First-principles data

According to PBEsol, hexagonal Th5Sb3 in P6_3/mcm has a theoretical band gap of 0.00 eV.
According to PBEsol, KZnInH6 in P-6m2 has a lowest optical phonon at the zone centre (negative if imaginary) of -255.8 cm⁻¹.
According to PET-MAD-S 1.6+D3(BJ) (machine-learned potential), hexagonal K5NaS3 in P-62m has a lowest optical phonon at the zone centre (negative if imaginary) of -76.31 cm⁻¹.
According to MACE-MPA-0+D3(BJ) (machine-learned potential), monoclinic Mo4SSeTe6 in Pm (+0.5% uniaxial deformation along [010]) has an energy relative to the unstrained cell of 0.166 meV/atom and a uniaxial stress, positive in tension of 0.456 GPa.
At the PBE level, CdZn2Te3 in P3m1 (+1% uniaxial strain along [1-100]) shows a lattice constant a of 4.496 Å, a lattice constant c of 10.98 Å, a density of 5.446 g/cm³, a mean distance to the nearest neighbour of 2.704 Å, a shortest distance from Cd to its first shell of neighbours of 2.813 Å and a longest distance from Cd to its first shell of neighbours of 2.848 Å.
According to PET-MAD-S 1.6 (machine-learned potential), NbSTe in P-3m1 (P3m1 order with 25% unlike pairs) (remark: doubtful: it includes the strain energy of another functional's geometry) has a formation energy of -0.85 eV per atom.
According to PBEsol, tetragonal NaSr2SiI in P4mm has a bulk modulus of 14 GPa.
According to PET-MAD-S 1.6 (machine-learned potential), orthorhombic Ti2NbVSi8 in C222 has a lowest optical phonon at the zone centre (negative if imaginary) of 198.9 cm⁻¹.